In2GaPSb2 (space group P3m1), on the lattice of In2GaAsSb2 by PBE0-1/3+SOC (remark: doubtful: a control may not isolate what it is meant to, or may not be quite as described) → theoretical energy band gap 0.54 eV
CaS2 (space group Immm) by DFT (PBEsol) (remark: without LO-TO splitting) → highest phonon wavenumber at q = 0 (without LO–TO splitting) 461 cm-1
La2C2SO (space group Cm) by r2SCAN meta-GGA (remark: doubtful: the cell and its end members may not have kept one structure) → energy of mixing ΔE_mix (reference states: LaCO and LaCS, both in space group C2/m) 136.6 meV per atom
TiAl2 (space group P21/m) by HISS → theoretical energy band gap 0.00 eV
sodium mercury gallium sulfide (NaHg2GaS4) (space group I-42m), in the unit cell of AgHg2GaS4 by PET-OMat-S (machine-learned potential) (remark: without LO-TO splitting) → highest phonon wavenumber at q = 0 (without LO–TO splitting) 331 cm-1
Ni-Ag-Au compound Ni8AgAu (space group P2/m) by HSEsol (remark: doubtful: the cell isn't fully relaxed) → magnetic moment 0.69 Bohr magnetons per atom
potassium scandium chloride (K3ScCl6) (space group R-3), +2.4% uniaxial deformation along [0001], cell otherwise fixed by HSE06 hybrid DFT → mean distance to the closest neighbouring atom 2.703 Å, shortest bond length from Cl to its first coordination sphere 2.506 Å, maximum first-shell bond length around chlorine 2.506 Å
rubidium indium bismuth iodide (Rb2InBiI6) (space group R3), at a pressure of 4 GPa by HSE06 hybrid DFT → theoretical direct gap Eg,dir 1.645 eV